Simulation summary

| crystal | symmetry | system | theory | remark | substitution energy [eV] |
|---|---|---|---|---|---|
| In2IrMg4Ni | P-6m2 | Cd substituting for Mg (Cd_{Mg}) (next to 3 In, 3 Ir, 4 Mg and 1 Ni), site fraction 1/16 | r2SCAN meta-GGA | - | 0.24 |
| Y2SnTe4 | P-1 | Bi substituting for Sn, 1 in 5 | vdW-DF3-opt1 | doubtful: it includes the strain energy of another functional's geometry | 0.60 |
| CuBO2 | I-42d | In substituting for B, 1 in 10 | DFT-LDA | doubtful: it includes the strain energy of another functional's geometry | 3.63 |
| F6MgPb | R-3 | Sn substituting for Pb (Sn_{Pb}), site fraction 1/4 | HSE06 hybrid DFT | doubtful: it includes the strain energy of another functional's geometry | -3.35 |
| cadmium diarsenide | I4122 | Bi substituting for As (Bi_{As}), site fraction 1/16 | r2SCAN meta-GGA | - | 0.50 |
| cubic TiS2 | Fd-3m | Ta substituting for Ti, 1 in 16 | HSE06 hybrid DFT | doubtful: it includes the strain energy of another functional's geometry | 0.71 |
| Ga3N2P | Imm2 | Te substituting for P (Te_{P}), site fraction 1/5 | AM05 | doubtful: it includes the strain energy of another functional's geometry | 2.12 |
| Ag3K2RbSb2 | R-3m | Cd substituting for Ag (Cd_{Ag}), site fraction 1/12 | DFT (PBEsol) | doubtful | 0.44 |
| Ga2LaPdRh | I-4m2 | Ag substituting for Pd (Ag_{Pd}), site fraction 1/5 | PET-MAD-S 1.6 (machine-learned potential) | doubtful: it relaxed to a cell whose proportions differ from the given one's by over 8% | 1.20 |
| Hg4Se2Te5Zn3 | Cm | Ga substituting for Hg (Ga_{Hg}) (site 3 of 4), site fraction 1/12 | optB88-vdW | doubtful: it includes the strain energy of another functional's geometry | -0.51 |
| Al5Ru8Ti3 | I4mm | Sn substituting for Al (Sn_{Al}) (site 1 of 5), site fraction 1/10 | HSE06 hybrid DFT | - | 0.78 |
| CoMo3 | Pm-3n | Ni substituting for Co (Ni_{Co}), site fraction 1/8 | MS1 | doubtful: it includes the strain energy of another functional's geometry | -0.17 |
| hexagonal mercury(II) oxide | - | Pd substituting for Hg (Pd_{Hg}), site fraction 1/12 | rVV10 | - | 0.91 |
| B20 AlPt | P213 | Cu substituting for Pt (Cu_{Pt}), site fraction 1/16 | PET-OMat-S (machine-learned potential) | - | 1.38 |
| tin(II) oxalate | C2/c | Si substituting for C (Si_{C}), site fraction 1/12 | PET-OMat-S (machine-learned potential) | doubtful: it includes the strain energy of another functional's geometry | -1.30 |
| Ba3GaPt3 | P-1 | La substituting for Ba (La_{Ba}) (next to 2 Ga and 6 Pt), site fraction 1/12 | r2SCAN meta-GGA | - | -0.56 |
| AsSbSnZn | Cc | Ga substituting for Zn (Ga_{Zn}), site fraction 1/8 | HSE06 hybrid DFT | doubtful: it includes the strain energy of another functional's geometry | 0.67 |
| LaCN2F | Cmcm | Lu substituting for La, 1 in 6 | r2SCAN meta-GGA | - | 0.78 |
| Ge6STe5 | P1 | As substituting for Te (As_{Te}) (site 4 of 5), site fraction 1/10 | PET-MAD-S 1.6 (machine-learned potential) | doubtful | 0.43 |
| cubic hafnium(IV) nitride | I-43d | Ba substituting for Hf (Ba_{Hf}), site fraction 1/12 | DFT (PBEsol) | - | 6.28 |
| Al9BaPd2 | P6/mmm | Pt substituting for Pd (Pt_{Pd}), site fraction 1/4 | DFT (PBEsol) | - | -0.58 |
| AuKPRb | Ama2 | As substituting for P (As_{P}), site fraction 1/8 | r2SCAN+rVV10 | doubtful: it includes the strain energy of another functional's geometry | -0.10 |
| Ag2CaS2 | P-3m1 | Zn substituting for Ag (Zn_{Ag}), site fraction 1/18 | HSE06 hybrid DFT | - | 0.53 |
| Au4Ge3MgSr2 | P-4m2 | Ag substituting for Au (Ag_{Au}) (site 1 of 3), site fraction 1/16 | DFT (PBEsol) | - | 0.33 |